compound & symmetry & method & result \\
\hline
CaHf2S4 & P2/m & r²SCAN & magnetic moment 0.00 μB per atom \\
CaHfMoH6 & F-43m, No. 216 & r²SCAN & formation energy -0.39 eV per atom \\